Calculated properties

wurtzite Al$_{0.67}$Sc$_{0.33}$N doped with 16.7% Ga on the cation sites, (0001) thin film under -2% biaxial strain, one quasirandom Al$_{24}$Sc$_{16}$Ga$_{8}$N$_{48}$ supercell, monodomain state / DFT-LDA (remark: not checked against measurements) / elastic stiffness coefficient c11 (Voigt notation): 319 GPa / elastic stiffness coefficient c12 (Voigt notation): 168 GPa / elastic stiffness coefficient c13 (Voigt notation): 143 GPa / elastic stiffness coefficient c33 (Voigt notation): 258 GPa / elastic stiffness coefficient c44 (Voigt notation): 79 GPa
wurtzite Al$_{0.67}$Sc$_{0.33}$N with Ca on 8.33% of the cation sites and O on 8.33% of the anion sites, no applied stress, one SQS realization with cell contents Al$_{28}$Sc$_{16}$Ca$_{4}$N$_{44}$O$_{4}$, uniformly poled (one domain) / GGA-PBEsol (remark: not checked against measurements) / elastic stiffness coefficient c11 (Voigt notation): 255 GPa / elastic stiffness coefficient c12 (Voigt notation): 142 GPa / elastic stiffness coefficient c13 (Voigt notation): 127 GPa / elastic stiffness coefficient c33 (Voigt notation): 176 GPa / elastic stiffness coefficient c44 (Voigt notation): 86 GPa
La,Gd-codoped polar orthorhombic (Pca2_1) HfO$_{2}$ with La on 3.12% and Gd on 3.12% of the cation sites and compensating vacancies on 1.56% of the O sites, 0 GPa, Hf$_{30}$LaGdO$_{63}$ quasirandom supercell, single configuration, single domain, 1-axis on the long axis, 3-axis on the polarization vector as defined from cubic fluorite / GGA-PBEsol (remark: not checked against measurements) / elastic stiffness coefficient c11 (Voigt notation): 367 GPa / elastic stiffness coefficient c22 (Voigt notation): 365 GPa / elastic stiffness coefficient c33 (Voigt notation): 364 GPa / elastic stiffness coefficient c23 (Voigt notation): 121 GPa / elastic stiffness coefficient c13 (Voigt notation): 113 GPa / elastic stiffness coefficient c12 (Voigt notation): 143 GPa
wurtzite Ga$_{0.75}$Sc$_{0.25}$N doped with 25% Al on the cation sites, no applied stress, one SQS realization with cell contents Ga$_{24}$Sc$_{12}$Al$_{12}$N$_{48}$, uniformly poled (one domain) / r²SCAN (remark: not checked against measurements) / elastic stiffness coefficient c11 (Voigt notation): 310 GPa / elastic stiffness coefficient c12 (Voigt notation): 141 GPa / elastic stiffness coefficient c13 (Voigt notation): 119 GPa / elastic stiffness coefficient c33 (Voigt notation): 265 GPa / elastic stiffness coefficient c44 (Voigt notation): 88 GPa